crystal  symmetry  case  theory  result
Sc3Ir2Zn  P4/mmm  -  DFT (r2SCAN)  cell parameter a 3.204 Å; unit-cell edge length c 10.03 Å
WPt2Ni2  C2/m  (001) surface, 8.6 Å film  DFT (PBEsol)  theoretical band gap Eg 0.0 eV
V3W  P4/mmm  -  DFT (r2SCAN)  DOS within ~0.4 eV of EF 1.302 states/eV per atom
(001)-oriented ScFe4Si2 surface  P4_2/mnm, No. 136  5.6-Å-thick slab  HISS  net magnetization 1.6 μ_B/atom
(100)-oriented ZrRhAg2 surface  I4/mmm, No. 139  7.6-Å-thick slab  DFT (PBEsol)  specific surface energy 1.9 J/m^2
Bi2Ge3O9  P6_3/m, No. 176  substitutional Re impurity at the Bi site (Re_Bi), 1-in-4 replacement  r2SCAN+rVV10  net spin magnetic moment per cell 2 μ_B; maximum site-projected spin moment 1.171 μ_B
Co2Cu2Ni  C2/m, No. 12  -  DFT (PBEsol)  atomic volume 11 Å³ per atom
Ca2Zn3  Immm  -  DFT (PBEsol)  DOS within ~0.4 eV of EF 0.564 states/eV per atom; Voigt–Reuss–Hill shear modulus 26.49 GPa; E_Hill 66.48 GPa; Poisson's ratio (Hill) 0.255